r2SCAN+SOC run on (100) CaGa3Zn surface [I4mm, no. 107], film thickness 4.1 Å finished: density of states within about 0.2 eV of the Fermi level = 0.448 states/eV per atom
LDA run on Mo2SeTe3 [Cm, no. 8], two-dimensional crystal, N = 3 layers finished: theoretical smallest direct gap = 0.711 eV
LDA run on Mg2SnSiAs4 [I-4], (100) surface, 6.0 Å film finished: electron affinity = 4.1 eV
MEAM (force field) run on Pd3Cu [Pm-3m], (111) surface, 11.0 Å film finished: surface energy = 1.4 J/m²